DFT results

The N_O defect (site 5 of 5) in Ba4HfO12TiZr2 (I4mm) (doped with 4.17% nitrogen) was studied in r2SCAN meta-GGA, where its a-axis lattice constant equals 8.272 Å, its c-axis lattice parameter equals 8.397 Å, its ⟨d⟩ from the doped site to its 2 NNs equals 2.136 Å and its change in cell volume per atom equals 0.904 %.